AlVAsO6 (P42nm, no. 102) by r2SCAN+U → mean V spin moment together with the spin it induces in its surroundings 1 μB